gas-phase electron-impact dissociative ionization e + Hf(NH2)3 → Hf(NH2)2⁺ + NH2 + 2e by ωB97M-V//ωB97X-D3(BJ) (remark: not checked against measurements) -> thermochemical threshold Eth(0 K) 10.61 eV
gaseous GaS, name: gallium monosulfide by ωB97M-V//ωB97X-D3(BJ) -> energy of the relaxed cation relative to the cation at the neutral geometry -0.44 eV, energy change on structural relaxation of the anion after vertical electron attachment -0.03 eV
m-hafnium oxide, Nb–vacancy complex (Nb_Hf–Vac_O), 4-fold Hf-coordinated O site, mean distance 2.20 Å, total magnetic moment 0 μB for q = +1 and 1 μB for q = 0 by HSE06 (remark: the host also self-traps holes; such energies were too low in their lab check) -> photon energy of vertical emission on hole capture at charge 0, if radiative 3.05 eV, vertical absorption energy for exciting a valence band electron to the defect at charge +1 4.71 eV
S in place of one Si atom 3.1 Å below the Ni-terminated δ-Ni2Si(100) surface, axes b < a < c by rev-vdW-DF2 -> S height above the topmost atoms of the clean surface -2.95 Å, displacement Δr of S from its nominal lattice site 0.17 Å, nearest-neighbor S–Ni distance 2.24 Å, net charge on sulfur (Bader partitioning) -0.55 e, max. host atom displacement 0.18 Å
amorphous indium gallium zinc oxide with an atomic ratio of In:Ga:Zn = 4:1:1, In atom (bonded to 5 O; 3.89 Å from the defect) at an O vacancy (charge 0; the missing O was bonded to 3 In; nearest metals In at 1.5 Å, In at 1.9 Å, In at 2.9 Å, In at 3.5 Å and In at 3.7 Å) by r2SCAN (remark: not checked against measurements; a learned potential made the glass; the structure isn't a minimum in HSE06; with the core hole its sign may differ) -> initial-state In 1s core-level binding energy shift relative to the In average in the defect-free film 0.40 eV, initial-state chemical shift of the In 1s XPS binding energy from the same atom's defect-free value 0.06 eV
wurtzite beryllium oxide in P6_3mc, No. 186, P in an interstitial position by r2SCAN with HSE06 band edges (remark: a lower state may be missing; the guest may have taken a host atom's site; an unsure finite-size correction; the host's gap may be too narrow) -> (3+/+) CTL above the VBM 3.80 eV, (3+/+) CTL below the CBM 5.77 eV, (-/3-) CTL above the VBM 6.97 eV, (-/3-) CTL below the CBM 2.59 eV
a single Nb adatom on Ru(0001) by r2SCAN+rVV10 (remark: the program warned about an electronic state) -> nearest-neighbour distance to Ru at the saddle point for the most facile hop 2.31 Å, vertical distance above the clean surface's outermost atom at the saddle of the minimum-barrier hop 1.82 Å, net Bader charge at the saddle point of the lowest-energy hopping path 0.87 e, Hirshfeld spin moment (absolute value) of the diffusing adatom at the top of the lowest hopping barrier 0.00 μB
gallium arsenide, P on the Ga site, charge state +2, free-carrier scattering neglected, defect concentration 1 × 10²⁰ cm⁻³ by HSE06 (partly with r2SCAN force constants) + T-matrix and Boltzmann transport (remark: the same calculation in r2SCAN missed its lab check on dopants that give free carriers; the defect's scattering is probably a little low) -> decrease in the lattice contribution to the thermal conductivity at room temperature 25 %, defect-induced thermal resistivity at room temperature 7.1 m K/kW
anatase polymorph of TiO2 with substitution of 1 Ti by Al and 1 O by Cl in every 8 formula units, most stable of the configurations tested, unstressed, P1 space group, axes in the ideal anatase setting with a ≤ b by r2SCAN+rVV10 (remark: not checked against measurements; the cell is polar, so this may be a frozen ferroelectric's response; includes local shifts around the defects) -> ionic polarization P_ion (nominal charges) 7.9 μC cm⁻²
180° ferroelectric domain wall lying in the (10-10) plane of wurtzite Al0.667Zn0.167Ti0.167N, zigzag-type IDB*, one random solid-solution snapshot, N = 216 sites by HSE06 on r2SCAN+rVV10 geometries (remark: not checked against measurements) -> DW energy 192 mJ/m², average domain wall migration barrier per unit area for a one-step advance of a flat wall 383 mJ/m²
the reaction BN* → B* + N* on Si-terminated NiSi2(111) by r2SCAN+rVV10//rev-vdW-DF2 (remark: the same calculation in rev-vdW-DF2 missed its lab check; the surface itself rearranges) -> activation barrier relative to the adsorbed reactant 2.49 eV
tetragonal (P42/nmc) phase of ZrO2 doped with Ba on 3.12% of cation sites, with 1.56% of the O sites vacant for charge compensation, -1% biaxial strain relative to the polar phase's (001) plane, lowest-energy orientation for this phase, one Zr31BaO63 SQS cell by LDA (remark: not checked against measurements) -> average ion-clamped dielectric constant ε∞ 5.52
amorphous indium gallium zinc oxide with an atomic ratio of In:Ga:Zn = 3:1:2, O atom (bonded to 1 In, 1 Ga and 1 Zn at 1.85 to 2.06 Å), defect-free, melt-quenched sample 3 by LAK on r2SCAN geometries (remark: such values missed their lab check; a learned potential made the glass) -> ¹⁷O quadrupole coupling constant (C_Q) 4.74 MHz
(Be, Ti)-codoped w-AlN with Be on 16.7% and Ti on 16.7% of cation sites, single-domain, fully relaxed Al32Be8Ti8N48 supercell, one special quasi-random structure by PBEsol (remark: the same calculation in r2SCAN+rVV10 missed its lab check) -> 33 component of the piezoelectric strain tensor d 16.1 pm/V, 31 component of the piezoelectric strain tensor d -5.4 pm/V, 15 component of the piezoelectric strain tensor d -1.5 pm/V, d33,f (clamped film, along c) 10.44 pm/V
aqueous-phase attack of the H2PO4⁻ ion that cleaves the Si–N bond of Si(NH2)3-N(SiH3)2 (a cluster representing silicon nitride), 3 additional explicit H₂O, etchant at 1 mol L⁻¹, associative reaction path by ωB97M-V/SMD//B3LYP-D4 (remark: this method missed its lab check; probably overstates the barrier, as another protonated group would leave first; ωB97M-V's Si-N barriers are far below those from measured etch rates) -> gas-phase electronic contribution to ΔG‡ at 25 °C 2.4 kJ mol⁻¹, implicit solvation term in ΔG‡ (25 °C) 74.3 kJ mol⁻¹, ZPE contribution to ΔG‡ at 25 °C -23.0 kJ mol⁻¹, thermal enthalpy term in the activation free energy at 25 °C 2.4 kJ mol⁻¹, entropy term (-TΔS) of the free energy barrier at 25 °C -4.4 kJ mol⁻¹
a shorted capacitor of tetragonal (P4mm) PbTiO3 (001) between V(001) electrodes, 16 cation planes thick, ending in TiO2 below and PbO above, bcc V strained to fit the film, abrupt single-domain model, polarized away from the top interface, planes counted from the interface that the polarization points away from by r2SCAN+rVV10 (remark: not checked against measurements; the electrode is strained by up to 7.9%) -> out-of-plane polar cation–anion displacement δz in cation plane 13 0.36 Å, out-of-plane polar cation–anion displacement δz in cation plane 14 0.24 Å, out-of-plane polar cation–anion displacement δz in cation plane 15 0.30 Å, out-of-plane polar cation–anion displacement δz in cation plane 16 0.10 Å